Simulation summary

* BaSeS2 [P-421m], at 600 K: r²SCAN+rVV10 lattice thermal conductivity within one 100 nm grain (a) 0.85 W/(m K), lattice thermal conductivity within one 100 nm grain (b) 0.85 W/(m K), lattice thermal conductivity within one 100 nm grain (c) 0.83 W/(m K)
* barium neodymium zinc oxide (BaNd2ZnO5) [I4/mcm, tetragonal], 300 K: r2SCAN meta-GGA lattice thermal conductivity within one 100 nm grain (a) 2.4 W/(m K), lattice thermal conductivity within one 100 nm grain (b) 2.4 W/(m K), lattice thermal conductivity within one 100 nm grain (c) 2.5 W/(m K)
* Mg2ZnN2 [C2/m], at 600 K: r2SCAN meta-GGA lattice thermal conductivity within one 100 nm grain (a) 2.6 W/(m K), lattice thermal conductivity within one 100 nm grain (b) 3.5 W/(m K), lattice thermal conductivity within one 100 nm grain (c) 2.7 W/(m K)
* Mg2Zn3SeS4 [I-4m2, tetragonal], 600 K: r2SCAN meta-GGA lattice thermal conductivity within one 100 nm grain (a) 4.6 W/(m K), lattice thermal conductivity within one 100 nm grain (b) 4.6 W/(m K), lattice thermal conductivity within one 100 nm grain (c) 2.1 W/(m K)
* zinc titanium fluoride (Zn2TiF8) [C2/m, monoclinic], 300 K: r2SCAN meta-GGA lattice thermal conductivity within one 100 nm grain (a) 2.2 W/(m K), lattice thermal conductivity within one 100 nm grain (b) 3.1 W/(m K), lattice thermal conductivity within one 100 nm grain (c) 2.3 W/(m K)
* Ti(AsO4)F [C2/c, monoclinic], 300 K: r2SCAN meta-GGA lattice thermal conductivity within one 100 nm grain (a) 5.6 W/(m K), lattice thermal conductivity within one 100 nm grain (b) 2.2 W/(m K), lattice thermal conductivity within one 100 nm grain (c) 5.5 W/(m K)
* barium nickel iron oxide (BaNi3FeO8) [C2/m, monoclinic], 600 K: r²SCAN+U lattice thermal conductivity within one 100 nm grain (a) 6.2 W/(m K), lattice thermal conductivity within one 100 nm grain (b) 8.1 W/(m K), lattice thermal conductivity within one 100 nm grain (c) 2.7 W/(m K)
* LiMnO(AsO4) [P-1, triclinic], 600 K: r²SCAN+U lattice thermal conductivity within one 100 nm grain (a) 3.0 W/(m K), lattice thermal conductivity within one 100 nm grain (b) 3.1 W/(m K), lattice thermal conductivity within one 100 nm grain (c) 3.4 W/(m K)
* Cu2O(SeO3) [P21/c, monoclinic], 300 K: r2SCAN meta-GGA lattice thermal conductivity within one 100 nm grain (a) 2.7 W/(m K), lattice thermal conductivity within one 100 nm grain (b) 3.1 W/(m K), lattice thermal conductivity within one 100 nm grain (c) 2.2 W/(m K)
* InAl3(BO3)4 [R32, rhombohedral], 300 K: r2SCAN meta-GGA lattice thermal conductivity within one 100 nm grain (a) 6.5 W/(m K), lattice thermal conductivity within one 100 nm grain (b) 6.5 W/(m K), lattice thermal conductivity within one 100 nm grain (c) 7.4 W/(m K)
* Ag2Ga2GeO6 [C2/m, monoclinic], 300 K: r2SCAN meta-GGA lattice thermal conductivity within one 100 nm grain (a) 9.8 W/(m K), lattice thermal conductivity within one 100 nm grain (b) 9.6 W/(m K), lattice thermal conductivity within one 100 nm grain (c) 9.7 W/(m K)
* YbBi2O4Br [P4/mmm, tetragonal], 600 K: r2SCAN meta-GGA lattice thermal conductivity within one 100 nm grain (a) 3.9 W/(m K), lattice thermal conductivity within one 100 nm grain (b) 3.9 W/(m K), lattice thermal conductivity within one 100 nm grain (c) 0.61 W/(m K)
* yttrium gold selenide (YAuSe2) [Pmn21, orthorhombic], 300 K: r²SCAN+rVV10 lattice thermal conductivity within one 100 nm grain (a) 0.87 W/(m K), lattice thermal conductivity within one 100 nm grain (b) 0.81 W/(m K), lattice thermal conductivity within one 100 nm grain (c) 0.69 W/(m K)
* BaMg2Hf2O7 [I4/mmm], at 300 K: r2SCAN meta-GGA lattice thermal conductivity within one 100 nm grain (a) 4.0 W/(m K), lattice thermal conductivity within one 100 nm grain (b) 4.0 W/(m K), lattice thermal conductivity within one 100 nm grain (c) 1.4 W/(m K)
* AlSiTe3 [P-31m, trigonal], 600 K: r²SCAN+rVV10 lattice thermal conductivity within one 100 nm grain (a) 2.5 W/(m K), lattice thermal conductivity within one 100 nm grain (b) 2.5 W/(m K), lattice thermal conductivity within one 100 nm grain (c) 0.36 W/(m K)
* CdIn4P4S [R3m, rhombohedral], 600 K: r²SCAN+rVV10 lattice thermal conductivity within one 100 nm grain (a) 5.2 W/(m K), lattice thermal conductivity within one 100 nm grain (b) 5.2 W/(m K), lattice thermal conductivity within one 100 nm grain (c) 2.8 W/(m K)
* Tl2ZrS3 [P21/m], at 300 K: r²SCAN+rVV10 lattice thermal conductivity within one 100 nm grain (a) 0.52 W/(m K), lattice thermal conductivity within one 100 nm grain (b) 1.6 W/(m K), lattice thermal conductivity within one 100 nm grain (c) 0.45 W/(m K)
* lanthanum cobalt gallium sulfide (La3CoGaS7) [P63, hexagonal], 300 K: r2SCAN meta-GGA lattice thermal conductivity within one 100 nm grain (a) 0.88 W/(m K), lattice thermal conductivity within one 100 nm grain (b) 0.88 W/(m K), lattice thermal conductivity within one 100 nm grain (c) 1.3 W/(m K)
* Ag2Ga2TeS3 [C2, monoclinic], 300 K: r2SCAN meta-GGA lattice thermal conductivity within one 100 nm grain (a) 0.57 W/(m K), lattice thermal conductivity within one 100 nm grain (b) 0.51 W/(m K), lattice thermal conductivity within one 100 nm grain (c) 0.57 W/(m K)
* Tb2CuGe4O12 [P-1, triclinic], 600 K: r2SCAN meta-GGA lattice thermal conductivity within one 100 nm grain (a) 1.7 W/(m K), lattice thermal conductivity within one 100 nm grain (b) 1.9 W/(m K), lattice thermal conductivity within one 100 nm grain (c) 1.8 W/(m K)
* copper cadmium fluoride (CuCdF4) [I4/mcm, tetragonal], 300 K: r2SCAN meta-GGA lattice thermal conductivity within one 100 nm grain (a) 2.7 W/(m K), lattice thermal conductivity within one 100 nm grain (b) 2.7 W/(m K), lattice thermal conductivity within one 100 nm grain (c) 2.8 W/(m K)
* chromium molybdenum oxide (Cr2MoO6) [P42/mnm, tetragonal], 600 K: r²SCAN+U lattice thermal conductivity within one 100 nm grain (a) 7.2 W/(m K), lattice thermal conductivity within one 100 nm grain (b) 7.2 W/(m K), lattice thermal conductivity within one 100 nm grain (c) 7.4 W/(m K)
* Ru4Si3 [Pnma], at 300 K: r2SCAN meta-GGA (remark: metallic, and in good metals electrons carry most of the heat; the lattice part leaves out scattering by electrons, so may be too high) lattice thermal conductivity within one 100 nm grain (a) 2.7 W/(m K), lattice thermal conductivity within one 100 nm grain (b) 3.1 W/(m K), lattice thermal conductivity within one 100 nm grain (c) 2.3 W/(m K)
* copper hafnium selenide (Cu4HfSe4) [I-42m, tetragonal], 300 K: r2SCAN meta-GGA lattice thermal conductivity within one 100 nm grain (a) 1.5 W/(m K), lattice thermal conductivity within one 100 nm grain (b) 1.5 W/(m K), lattice thermal conductivity within one 100 nm grain (c) 1.1 W/(m K)
* Cu2MgSiS4 [I-42m, tetragonal], 600 K: r2SCAN meta-GGA lattice thermal conductivity within one 100 nm grain (a) 1.9 W/(m K), lattice thermal conductivity within one 100 nm grain (b) 1.9 W/(m K), lattice thermal conductivity within one 100 nm grain (c) 1.4 W/(m K)
* fluoborite (Mg3(BO3)F3), 600 K: r2SCAN meta-GGA lattice thermal conductivity within one 100 nm grain (a) 3.6 W/(m K), lattice thermal conductivity within one 100 nm grain (b) 3.6 W/(m K), lattice thermal conductivity within one 100 nm grain (c) 8.9 W/(m K)
* P2TeO7 [P-1, triclinic], 600 K: r²SCAN+rVV10 lattice thermal conductivity within one 100 nm grain (a) 1.4 W/(m K), lattice thermal conductivity within one 100 nm grain (b) 1.6 W/(m K), lattice thermal conductivity within one 100 nm grain (c) 1.2 W/(m K)
* copper rhodium fluoride (Cu2RhF6) [Pnnm, orthorhombic], 300 K: r2SCAN meta-GGA lattice thermal conductivity within one 100 nm grain (a) 1.2 W/(m K), lattice thermal conductivity within one 100 nm grain (b) 2.1 W/(m K), lattice thermal conductivity within one 100 nm grain (c) 2.5 W/(m K)
* lanthanum yttrium tantalum oxide (LaY2TaO7) [Cmcm, orthorhombic], 600 K: r2SCAN meta-GGA lattice thermal conductivity within one 100 nm grain (a) 1.9 W/(m K), lattice thermal conductivity within one 100 nm grain (b) 1.7 W/(m K), lattice thermal conductivity within one 100 nm grain (c) 2.5 W/(m K)
* magnesium zinc nickel fluoride (MgZnNiF6) [P-31c, trigonal], 300 K: r²SCAN+U lattice thermal conductivity within one 100 nm grain (a) 4.8 W/(m K), lattice thermal conductivity within one 100 nm grain (b) 4.8 W/(m K), lattice thermal conductivity within one 100 nm grain (c) 4.4 W/(m K)
* LaInTeO6 [P-31c], at 300 K: r2SCAN meta-GGA lattice thermal conductivity within one 100 nm grain (a) 4.2 W/(m K), lattice thermal conductivity within one 100 nm grain (b) 4.2 W/(m K), lattice thermal conductivity within one 100 nm grain (c) 3.6 W/(m K)
* Cu2Te2O5Br2 [P-4, tetragonal], 300 K: r2SCAN meta-GGA lattice thermal conductivity within one 100 nm grain (a) 0.57 W/(m K), lattice thermal conductivity within one 100 nm grain (b) 0.57 W/(m K), lattice thermal conductivity within one 100 nm grain (c) 0.92 W/(m K)